First-principles data

[AM05] Hf2Rh3RuZr2 in Cm, #8 (remark: doubtful: it includes the strain energy of another functional's geometry): total energy with respect to the Amm2 configuration with 40% unlike-atom pairs = 14.91 meV per atom